{"formula": "NaLi2AlF6", "sg": "P42/n", "xc": "r²SCAN", "net magnetic moment [μB/atom]": 0.0}